- β-gallia, As replacing Ga, charge-state-specific ground-state geometry: r2SCAN (remark: its two charges lie on unlike sites or axes; not checked against measurements) ε(2+/0) − E<sub>v</sub> 2.21 eV, pressure coefficient of ε(+2/0) − E<sub>V</sub> 25 meV/GPa, pressure coefficient of E<sub>C</sub> − ε(+2/0) 20 meV/GPa